Computed values

| Formula | Space group | System | Functional | Surface energy γ [J/m²] |
|---|---|---|---|---|
| mercury zinc molybdenum telluride Hg8Zn3MoTe12 | P1 | (-111) surface | r²SCAN+rVV10 | 0.3 |